ScZn2Al (P4/mmm) by r²SCAN → C_abs/V of a small sphere in water (400–700 nm) 18 μm²/μm³, C_abs/V of a small sphere in water (700–1350 nm) 6.0 μm²/μm³